DFT results

Task: estimate the LAK on r2SCAN geometries result for an O atom (bonded to 1 In and 2 Ga; 2.83 Å from the defect) at an O vacancy holding two H (charge 0; as two H on metals; the missing O was bonded to 2 Ga and 1 Zn; nearest metals Zn at 1.7 Å, Ga at 2.0 Å, Ga at 2.7 Å, Zn at 2.8 Å and Zn at 3.5 Å) in InGaZnO₄ (amorphous, low density, 5.24 g/cm³) (remark: such values missed their lab check; a learned potential made the glass; includes a lasting rearrangement of the glass).
Answer: C_Q (e²qQ/h) of ¹⁷O 4.52 MHz

Task: estimate the rev-vdW-DF2//r2SCAN+rVV10 result for the reaction Ru(C6H6)(chd) → C12H13Ru* + H* (by C-H scission; Ru(C6H6)(chd) = (benzene)(1,3-cyclohexadiene)ruthenium) at a full inhibitor layer of aniline (bound by aniline → C6H6N* + ½ H2; 1.9 per nm²), less one molecule per cell, on bare Ru(0001) (1.57 nm² cell) (remark: not checked against measurements).
Answer: reaction energy from the separated reactants to the adsorbed products -2.30 eV

Task: estimate the r2SCAN+rVV10 result for one He atom in amorphous Si₄₆N₃₂C₂₆H₂₈ (SiCN:H, [H] = 21 at.%) (geometry: transition state, site: bottleneck of one cell, ring atoms: 9 Si, 5 C, 4 N, center to nearest atom of undisturbed glass: 1.21 Å, closest contact: He–H 1.74 Å) (remark: the glass is a bond-switching model; bonds of the glass change).
Answer: maximum guest harmonic frequency in the frozen-host approximation 640 1/cm and 2nd highest guest harmonic frequency in the frozen-host approximation 380 1/cm

Task: estimate the vdW-DF2 result for EtSH adsorbed on bare TiN(111), ending in Ti (coverage 1.08 per nm², intact) (remark: at best metastable, as a reacted form is lower in r2SCAN+rVV10).
Answer: shortest S(adsorbate)-Ti(surface) bond length 2.51 Å

Q: What does optB88-vdW//rev-vdW-DF2 give for SiCl₂F₂* on Si-terminated t-WSi₂(112) (remark: the same calculation in rev-vdW-DF2 missed its lab check on binding energies)?
A: The ΔG_ads (harmonic approximation, 200 °C, 10 Pa) is 0.78 eV, the ΔG_ads (harmonic approximation, 300 °C, 10 Pa) is 1.02 eV and the ΔG_ads (harmonic approximation, 400 °C, 10 Pa) is 1.25 eV.

Task: estimate the HSE06 result for a vanadium interstitial defect in diamond cubic Si (Fd-3m) (most favourable atomic arrangement for each defect charge) (remark: the spin is unsure).
Answer: formation energy change ΔE_form of the defect in charge state 0 for a -1.5% hydrostatic change in cell volume 41 meV, formation energy change ΔE_form of the defect in charge state 0 for a +1.5% hydrostatic change in cell volume -39 meV, formation energy at -2% (001) biaxial strain relative to the unstrained crystal, q = 0 38 meV, formation energy relative to the unstrained crystal at -1% strain under [110] uniaxial stress, defect charge 0 12 meV and formation energy relative to the unstrained crystal at +1% strain under [110] uniaxial stress, defect charge 0 -20 meV

Q: What does r²SCAN give for Ir (Fm-3m) (remark: not checked against measurements)?
A: The bulk ballistic G/A along [111] (T = 300 K) is 1.89 ×10¹⁵ S/m².

Task: estimate the r2SCAN+rVV10 on rev-vdW-DF2 geometries result for an ordered monolayer of the aminosilane C6H17NSi (O-H* + R-SiMe2(NMe2) → O-SiMe2R* + HNMe2, R = ethyl) on α-quartz SiO2(0001) with 9.7 geminal silanols per nm² (remark: not checked against measurements; a small difference, which magnifies errors).
Answer: incremental reaction energy per added molecule (1.95 → 2.44 nm⁻², negative if exothermic) -0.7 eV and incremental reaction energy per added molecule (2.44 → 3.25 nm⁻², negative if exothermic) 0.4 eV

Q: What does a mean-field microkinetic model on r2SCAN+rVV10//rev-vdW-DF2 (worse than guessing on published processes) give for thermal ALD of Ni2Si on Ni-terminated δ-Ni2Si(100) (axes b < a < c) from Ni(tmeda)Cl2, then SiHCl3, then H2 (doses: 10 Pa for 2 s then 100 Pa for 10 s then 100 Pa for 10 s, with 5 s purges, tmeda: tetramethylethylenediamine) (remark: this model missed its lab check; growth from the precursor alone may be false; the model has no sink for the precursor's carbon, so any that stays limits growth; some by-products' volatility is assumed; the precursor may be bound too weakly, as this method favours another spin; a dose's limit may be the assumed depth at some temperatures)?
A: The low-temperature edge of the ALD window for temperatures scanned from 50 to 400 °C is 75 °C.

Task: estimate the r2SCAN+rVV10//rev-vdW-DF2 result for the reaction 86 TiAl(s) + [Al(N(CH3)2)3]2(g) → 44 TiAl2(s) + 6 Ti2N(s) + 18 TiH2(s) + 12 TiC(s) (remark: this method missed its lab check, putting depositions too far uphill).
Answer: ZPE-uncorrected reaction energy (electronic energies only) -57.40 eV, ΔG at 200 °C with each gas at 1 bar -55.75 eV, ΔG at 300 °C with each gas at 1 bar -54.76 eV and ΔG at 400 °C with each gas at 1 bar -53.85 eV

Task: estimate the r2SCAN+rVV10 result for a Pca2_1 Hf₀.₅Zr₀.₅O₂ (110) slab in vacuum (8 cation layers) (polar axis along c, alternating Hf and Zr planes, 1 HCl adsorbed per 37 Å² surface cell on each side) (remark: not checked against measurements).
Answer: surface stress f along the 5.06 Å cell axis (f > 0 for tension) -1.53 N/m, tension-positive surface stress at right angles to the cell's 5.06 Å side 0.65 N/m and absolute shear surface stress along the 5.06 Å lattice vector 0.01 N/m

Task: estimate the rev-vdW-DF2 result for the reaction (Cp)* → cyclo[CCHCHCHCH]* + H* on W(110) (remark: this method missed its lab check).
Answer: forward barrier Ea,fwd, referenced to the adsorbed reactant 0.91 eV

Task: estimate the scalar-relativistic PBE0 result for an isolated pair of neutral Ti and As atoms (lowest electronic state found, classical scattering by the repulsive part of the potential, by centre-of-mass energy) (remark: not checked against measurements).
Answer: transport cross section at 100 eV 3.80 Å², transport cross section at 300 eV 2.30 Å², transport cross section at 1000 eV 1.14 Å² and transport cross section at 3000 eV 0.576 Å²

Q: What does binary-encounter-Bethe (BEB) theory on Hartree-Fock orbitals with an ωB97M-V threshold give for gaseous GaH2Et (name: ethyldihydridogallium) (remark: not checked against measurements)?
A: The peak value of the total electron ionisation cross-section Q_ion is 9.52 Å² and the energy of the electron-impact ionisation cross-section maximum is 72 eV.

Q: What does ωB97M-V without VV10//ωB97X-D3(BJ) give for gaseous Ru(CO)3(NCMe) (name: (acetonitrile)tricarbonylruthenium)?
A: The dipole moment is 8.50 D.

Q: What does r2SCAN+rVV10//rev-vdW-DF2 give for an adlayer of CH3 on Mo(321) (1.11 nm² cell)?
A: The adsorption energy per adsorbate averaged over the adlayer, 0.9 per square nanometre, negative if bound is -2.82 eV, the adsorption energy per adsorbate averaged over the adlayer, 3.6 per square nanometre, negative if bound is -2.73 eV, the adsorption energy per adsorbate averaged over the adlayer, 5.4 per square nanometre, negative if bound is -2.60 eV, the adsorption energy per adsorbate averaged over the adlayer, 7.2 per square nanometre, negative if bound is -2.57 eV, the adsorption energy per adsorbate averaged over the adlayer, 9.0 per square nanometre, negative if bound is -2.39 eV and the adsorption energy per adsorbate averaged over the adlayer, 9.9 per square nanometre, negative if bound is -2.26 eV.

Task: estimate the ωB97M-V//r2SCAN+rVV10 result for AlCl3 adsorbed on Si0.5Ge0.5(100), with OH on each dimer's Si and H on its Ge, on alternate sides of the row (coverage 0.82 per nm², intact) (remark: not checked against measurements; one random arrangement of the alloy).
Answer: adsorption energy E_ads, with ½ E(Al₂Cl₆) as the adsorbate reference -1.28 eV

Q: What does ωB97M-V//ωB97X-D3(BJ) give for the gas-phase dissociative ionization e⁻ + HfMeCl3 → HfCl3 + CH3⁺ + 2 e⁻ (remark: not checked against measurements)?
A: The thermochemical threshold Eth(0 K) is 13.15 eV.

Task: estimate the transition-state theory on PBE0-D3(BJ) result for the gas-phase reaction BCl3 + HF → BFCl2 + HCl (remark: not checked against measurements; the barrier from the reactants' complex may be much higher).
Answer: log10 of the rate per molecule in s⁻¹ at a co-reactant partial pressure of 100 Pa and 200 °C -3.1, log10 of the rate per molecule in s⁻¹ at a co-reactant partial pressure of 100 Pa and 300 °C -1.9 and log10 of the rate per molecule in s⁻¹ at a co-reactant partial pressure of 100 Pa and 400 °C -1.2

Q: What does r2SCAN + T-matrix and Boltzmann transport give for a substitutional Fe impurity at the Al site in wurtzite AlN (neutral charge state, spin moment 5 μB, orientationally averaged) (remark: this method missed its lab check; leaves out scattering by the defect's spin or reorientation)?
A: The κph (T = 300 K, n_def = 1 × 10¹⁷ cm⁻³) is 344 W/(m·K), the κph (T = 300 K, n_def = 1 × 10¹⁸ cm⁻³) is 340 W/(m·K), the phonon thermal conductivity at 300 K and a defect density of 1 × 10¹⁹ cm⁻³ is 307 W/(m·K), the lattice thermal conductivity (LTC) with 1 × 10^20 defects/cm^3 at T = 300 K is 198 W/(m·K) and the κph (T = 300 K, n_def = 1 × 10²¹ cm⁻³) is 82.4 W/(m·K).

Task: estimate the r2SCAN ΔSCF on HSE06 geometries result for an O atom (bonded to 1 Si at 1.61 Å and 2 In at 2.17 to 2.22 Å; 0.5 Å into the amorphous InGaZnO4 from the interface) in a stack of SiO₂ on InGaZnO₄ (both amorphous, model 2) (remark: atoms' shifts narrowly missed their lab check; one small model of the interface).
Answer: O 1s core-level shift with respect to the mean binding energy in the a-InGaZnO₄ interior 0.85 eV

Task: estimate the RPBE//rev-vdW-DF2 result for CHOH* → CH* + OH* on the Si-terminated C49-TiSi₂(021) surface (a < c < b).
Answer: forward barrier Ea,fwd, referenced to the adsorbed reactant 0.63 eV

Q: What does r2SCAN+rVV10 give for polar orthorhombic (Pca21) ZrO2 with Ba on 3.12% of the cation sites and compensating vacancies on 1.56% of the O sites (clamped to the polar phase's (001) plane at -1% biaxial strain, in its own lowest orientation, one quasi-random Zr31BaO63 cell)?
A: The ECN of Ba is 6.9, the d_mean(Ba), bond length is 2.593 Å, the ECN of Zr is 6.6, the d_mean(Zr), bond length is 2.137 Å, the ECN of O is 3.3 and the d_mean(O), bond length is 2.136 Å.

Q: What does ωB97M-V//ωB97X-D3(BJ) give for dissociative electron attachment to gas-phase HfCl(NH₂)₂ yielding Cl⁻ and Hf(NH₂)₂ (remark: not checked against measurements; the spin-orbit correction may lower a closed shell slightly too much)?
A: The thermochemical threshold Eth(0 K) is 1.57 eV.

Q: What does r2SCAN+rVV10//rev-vdW-DF2 give for the reaction TiCpCl3* → TiCl3* + (Cp)* on Al-terminated Al3Ti(110) (remark: this method puts whole depositions too far uphill; may include the slab's own magnetism)?
A: The energy of reaction with all species adsorbed separately is -0.23 eV.

Task: estimate the ωB97M-V/SMD//B3LYP-D4 result for Si–Si bond cleavage by aqueous HF₂⁻ at the (111)-like Si(OH)-Si corner site of the H-terminated Si10 cage cluster (3 extra explicit H2O, [etchant] = 1 M, associative pathway) (remark: this method missed its lab check).
Answer: electronic energy of the reactant complex relative to the isolated reactants -45.5 kJ/mol, TS1 electronic energy relative to the free reactants (Si-F bond forms) -14.4 kJ/mol, ΔEel (separated reactants → INT1 adduct) -27.9 kJ/mol, relative electronic energy of the second intermediate (bond cleaved, new group at the center, separated reactants set to zero) -17.0 kJ/mol, third transition-state electronic energy for 2 hydrogen transfers, referenced to infinitely separated reactants 17.7 kJ/mol and electronic energy change from the isolated reactants to the product complex -112.7 kJ/mol

Q: What does PBEsol on r2SCAN+rVV10 geometries give for the 6-cation-layer rutile (P42/mnm) SnO₂(100) slab in vacuum (2×1 cell, with 1 × (O replaced by 2 F) on each face per 30 Å² cell) (remark: not checked against measurements)?
A: The specific surface energy (mean of both faces, relative to the crystal and free HF and H2O at 0 K) is 0.63 J/m2, the energy relative to the bulk rutile (P42/mnm) phase and free HF and H2O at 0 K is 198.2 meV per cation, the oxygen-to-fluorine substitution energy of the bare film per O replaced by 2 F (reactant HF, byproduct H₂O, negative if favorable) is -1.215 eV and the abs. face-to-face vacuum-level offset is 0.00 eV.

Task: estimate the r²SCAN result for H_i defect in amorphous Ga-Zn oxide, cation ratio Ga:Zn = 1:2 (q = +1, hydroxyl with O–Ga = 1.88 Å and O–Zn = 1.96 Å, next O at 1.67 Å from H) (remark: a learned potential made the glass; this method's wavenumbers just missed their lab check).
Answer: harmonic O–H bond-stretching wavenumber 3147 1/cm, O-H bond length 0.992 Å and QTAIM charge of H 0.62 e

Task: estimate the r²SCAN result for tetragonal (P42/nmc) Hf0.5Zr0.5O2 with Zn on 9.38% of the cation sites and compensating vacancies on 4.69% of the O sites (stress-free, one quasi-random Zr15Hf14Zn3O61 cell) (remark: not checked against measurements; the tetragonal cell is distorted, and is tetragonal only on average).
Answer: shortest pseudocubic lattice parameter 5.077 Å, median of the three pseudocubic lattice parameters 5.123 Å and max(apc, bpc, cpc) 5.140 Å

Q: What does PBEsol (partly with r2SCAN force constants) + T-matrix and Boltzmann transport give for a substitutional Co impurity at the B site in B1 N1 (F-43m) (q = -1, S = 3/2, without phonon–carrier scattering, n_def = 1×10²⁰ cm⁻³) (remark: the same calculation in r2SCAN missed its lab check on dopants that give free carriers; the defect's scattering is probably a little low; leaves out scattering by the defect's spin or reorientation)?
A: The kL (T = 300 K, boundary scattering length 20 nm) is 57.2 W/(m·K), the kL (T = 300 K, boundary scattering length 100 nm) is 138 W/(m·K) and the kL (T = 300 K, boundary scattering length 1000 nm) is 235 W/(m·K).

Q: What does r2SCAN + dilute-defect thermodynamics give for a Si-on-Ti antisite defect in Si3 Ti5 (P6₃/mcm) (6-fold m2m site) (remark: not checked against measurements; uses lower magnetic states in which it wasn't relaxed)?
A: The effective formation energy at 300 °C in the stoichiometric crystal is 4.34 eV, the Arrhenius formation energy at 300 °C in Si-rich material (0.2 at.% excess Si) is 1.78 eV and the Arrhenius formation energy at 300 °C in Ti-rich material (0.2 at.% excess Ti) is 5.95 eV.

Task: estimate the transition-state theory on PBE0-D3(BJ) result for the gas-phase reaction ZnMe(tBu) → ZnHMe + Me2C=CH2 (remark: not checked against measurements).
Answer: log10 k∞ (s⁻¹) at 200 °C -7.4, log10 k∞ (s⁻¹) at 300 °C -3.6 and log10 k∞ (s⁻¹) at 400 °C -1.0